Computed values

Formula; Symmetry; Method; Result
H6Na2S6Sn; R-3, no. 148; r²SCAN+rVV10; bulk modulus 17 GPa
Ba4GaMn3O28P8; P1, no. 1; r²SCAN+U; ΔH_f -2.74 eV atom⁻¹